r2SCAN meta-GGA predicts that K2CdTiO4 in I-4 (+2.25% shear strain between [001] and [110]) has a strain energy of 0.599 meV per atom and a shear stress τ of 0.490 GPa. MACE-MPA-0 (machine-learned potential) predicts that Hf3NbO8 in Cmmm (+1% uniaxial strain along [001]) has a strain energy of 0.683 meV per atom and a uniaxial stress (+ tensile, − compressive) of 1.994 GPa. DFT-LDA predicts that h-WO3 in P6/mmm (ε_biax = +2% in the (11-20) plane, all other strains zero) has a strain energy of 19.93 meV per atom and an average in-plane stress (tensile positive) of 10.42 GPa. MACE-MPA-0+D3(BJ) (machine-learned potential) gives ZnAl2Se4 in R-3m ((0001) plane strained biaxially by +1%) a strain energy of 1.680 meV per atom and an average in-plane stress (tensile positive) of 1.146 GPa.